Simulation summary

Task: estimate the r2SCAN + spin-orbit coupling result for valence-band holes in Ca$_{2}$AlF$_{7}$ (Pnma, No. 62) (remark: The holes are so heavy that they may hop rather than move in bands, which the calculation assumes).
Answer: Seebeck coefficient at 600 K (doping 1e+18 per cm³) 834 μV/K, Seebeck coefficient at 600 K (doping 1e+19 per cm³) 635 μV/K, Seebeck coefficient at 600 K (doping 1e+20 per cm³) 437 μV/K and Seebeck coefficient at 600 K (doping 1e+21 per cm³) 237 μV/K

Q: What does r2SCAN + spin-orbit coupling give for valence-band holes in BaSrMgAsP (Cmc2$_{1}$, No. 36)?
A: The Seebeck coefficient at 600 K (doping 1e+18 per cm³) is 602 μV/K, the Seebeck coefficient at 600 K (doping 1e+19 per cm³) is 406 μV/K, the Seebeck coefficient at 600 K (doping 1e+20 per cm³) is 223 μV/K and the Seebeck coefficient at 600 K (doping 1e+21 per cm³) is 83 μV/K.